[rev-vdW-DF2] MoO2Br/Si-terminated Mo3Si(110) with an O precoverage of 11.8 nm⁻², supercell area of 1.35 nm² (remark: the surface itself rearranges; the layer rearranges into a higher form than its reference, and a lower one may exist; the layer has a lower arrangement that the search missed): net Bader charge of the adsorbate = -1.70 e, adsorption-induced work function change = 0.17 eV, upper end of the adsorbate's harmonic vibrational spectrum = 675 1/cm
[rev-vdW-DF2] Ru(acac)3(ads) on Ru(10-15) at a precoverage of 8.9 H nm⁻², 1.69 nm² cell, acac: acetylacetonate: net Bader charge of the adsorbate = -1.41 e, adsorption-induced work function change = -1.92 eV, upper end of the adsorbate's harmonic vibrational spectrum = 3112 1/cm
[rev-vdW-DF2] Rh(100) with adsorbed SiOC(CH3)(CHC(CH3)(O)): net Bader charge of the adsorbate = 0.28 e, adsorbate-induced work function change, one adsorbate per 1.16 nm² = -0.59 eV, upper end of the adsorbate's harmonic vibrational spectrum = 3066 1/cm
[rev-vdW-DF2] CH3NH on Pt(111): net Bader charge of the adsorbate = -0.06 e, adsorbate-induced work function change, one adsorbate per 1.29 nm² = -0.69 eV, upper end of the adsorbate's harmonic vibrational spectrum = 3314 1/cm
[rev-vdW-DF2] NH2NH on Cp-precovered Ir(211) (1.6 Cp/nm²), supercell area of 1.82 nm²: net Bader charge of the adsorbate = -0.16 e, adsorption-induced work function change = -0.29 eV, upper end of the adsorbate's harmonic vibrational spectrum = 3368 1/cm
[rev-vdW-DF2] Co/Si-terminated CoSi2(110) with adsorbed SiF3: net Bader charge of the adsorbate = -0.13 e, adsorbate-induced work function change, one adsorbate per 1.21 nm² = 0.68 eV, upper end of the adsorbate's harmonic vibrational spectrum = 854 1/cm
[rev-vdW-DF2] HCO adsorbed on Br-precovered Mo(321) with 6.3 Br atoms per nm², supercell area of 1.11 nm²: net Bader charge of the adsorbate = -1.11 e, adsorption-induced work function change = 0.09 eV, upper end of the adsorbate's harmonic vibrational spectrum = 2946 1/cm
[rev-vdW-DF2] AlH(CH3) adsorbed on the Cl-precovered (5.9 nm⁻²), Al/Rh-terminated RhAl(110) surface, supercell area of 1.01 nm²: net Bader charge of the adsorbate = 1.09 e, adsorption-induced work function change = -0.24 eV, upper end of the adsorbate's harmonic vibrational spectrum = 3024 1/cm
[rev-vdW-DF2] SiF4 adsorbed on silicon-terminated IrSi(011) (lattice axes b < a < c) with a precoverage of 15.3 Si per nm², supercell area of 1.57 nm² (remark: the layer is metastable): net Bader charge of the adsorbate = -0.06 e, adsorption-induced work function change = -0.03 eV, upper end of the adsorbate's harmonic vibrational spectrum = 984 1/cm
[rev-vdW-DF2] CH adsorbed on Ni-terminated δ-Ni2Si(100) (axes b < a < c) precovered with 13.4 Si per nm², 1.05 nm² cell: net Bader charge of the adsorbate = -1.88 e, adsorption-induced work function change = -0.22 eV, upper end of the adsorbate's harmonic vibrational spectrum = 2996 1/cm
[r2SCAN+rVV10] RuCp2 adsorbed on bare GaSb(110), coverage 0.63 per nm², intact: net Bader charge of the adsorbate = -0.01 e, adsorbate-induced shift of the vacuum level = -0.49 eV
[r2SCAN+rVV10] Mo(CO)6 adsorbed on a free monolayer of h-BN, coverage 0.74 per nm², intact: net Bader charge of the adsorbate = -0.02 e, adsorbate-induced shift of the vacuum level = 0.00 eV
[rev-vdW-DF2] Al/Ru-terminated RuAl(110) with adsorbed CHCCHCC: net Bader charge of the adsorbate = -2.23 e, adsorbate-induced work function change, one adsorbate per 1.01 nm² = -0.26 eV, upper end of the adsorbate's harmonic vibrational spectrum = 3022 1/cm
[rev-vdW-DF2] Si2H6/Si-terminated NbSi2(10-12) with an Br precoverage of 6.5 nm⁻², supercell area of 1.53 nm² (remark: the surface itself rearranges; an adsorbed state may be short-lived): net Bader charge of the adsorbate = -0.01 e, adsorption-induced work function change = 0.02 eV, upper end of the adsorbate's harmonic vibrational spectrum = 2167 1/cm
[r2SCAN+rVV10] WF6 on vicinal-silanol-terminated α-quartz SiO2(10-10) (7.6 silanols per nm²), molecularly adsorbed at 0.76 per nm²: net Bader charge of the adsorbate = -0.02 e, adsorbate-induced shift of the vacuum level = -0.05 eV
[rev-vdW-DF2] Si2Cl6/Si-terminated TaSi2(10-12) with an I precoverage of 5.2 nm⁻², supercell area of 1.53 nm²: net Bader charge of the adsorbate = -0.04 e, adsorption-induced work function change = -0.11 eV, upper end of the adsorbate's harmonic vibrational spectrum = 592 1/cm
[r2SCAN+rVV10] EtOH adsorbed on bare amorphous HfO2, coverage 0.84 per nm², intact (remark: one small patch, and a learned potential made the glass; at best metastable, as a reacted form is lower in r2SCAN+rVV10): net Bader charge of the adsorbate = 0.01 e, adsorbate-induced shift of the vacuum level = -0.50 eV
[rev-vdW-DF2] CH3CHCH2 adsorbed on Si-terminated PtSi(011) (axes b < a < c) carrying 12.7 preadsorbed Pt per nm², supercell area of 1.58 nm² (remark: the surface itself rearranges; the layer rearranges into a lower form than its reference; the layer has a lower arrangement that the search missed; the layer is metastable): net Bader charge of the adsorbate = 0.06 e, adsorption-induced work function change = -0.49 eV, upper end of the adsorbate's harmonic vibrational spectrum = 3011 1/cm
[r2SCAN+rVV10] MoO2Cl2 adsorbed on bare 4H-SiC(11-20), molecularly adsorbed at 0.93 per nm² (remark: partly dissociated, with a bond stretched by over 18%): net Bader charge of the adsorbate = -1.54 e, adsorbate-induced shift of the vacuum level = -0.08 eV, adsorbate spin magnetic moment from Hirshfeld partitioning (absolute value) = 0.94 Bohr magnetons
[rev-vdW-DF2] atomic Al adsorbed on Al/Co-terminated CoAl(110) precovered with 14.3 Al per nm², supercell area of 0.91 nm²: net Bader charge of the adsorbate = -0.07 e, adsorption-induced work function change = -0.17 eV, upper end of the adsorbate's harmonic vibrational spectrum = 259 1/cm
[rev-vdW-DF2] CuI on the C2H5-modified CuAl2(001) slab (θ phase, aluminum termination, initial C2H5 surface density 6.2 per nm²), supercell area of 1.46 nm² (remark: the surface itself rearranges; the layer rearranges into a higher form than its reference, and a lower one may exist; the layer has a lower arrangement that the search missed): net Bader charge of the adsorbate = -0.76 e, adsorption-induced work function change = 0.41 eV, upper end of the adsorbate's harmonic vibrational spectrum = 257 1/cm
[rev-vdW-DF2] SiHCl3 on Si-terminated NiSi2(111) with 15.6 preadsorbed Si atoms per nm², supercell area of 1.15 nm²: net Bader charge of the adsorbate = -0.05 e, adsorption-induced work function change = -0.36 eV, upper end of the adsorbate's harmonic vibrational spectrum = 2234 1/cm
[rev-vdW-DF2] CH3CH2CH2 on the Al-terminated (100) surface of NiAl: net Bader charge of the adsorbate = -0.76 e, adsorbate-induced work function change, one adsorbate per 1.0 nm² = -0.13 eV, upper end of the adsorbate's harmonic vibrational spectrum = 3001 1/cm